First-principles data

We ran LAK on r2SCAN geometries on an O atom (bonded to 2 In and 1 Zn; 2.88 Å from the defect) at interstitial H (charge -1; as H on metal; nearest metals In at 1.8 Å, Zn at 2.1 Å, In at 2.8 Å, Ga at 3.1 Å and Zn at 3.3 Å) in a-InGaZnO4 (cooling rate 270 K/ps) (remark: such values missed their lab check; a learned potential made the glass; usually not the lowest form at this charge; includes a lasting rearrangement of the glass) and found that its ¹⁷O quadrupole coupling constant (C_Q) is 4.48 MHz.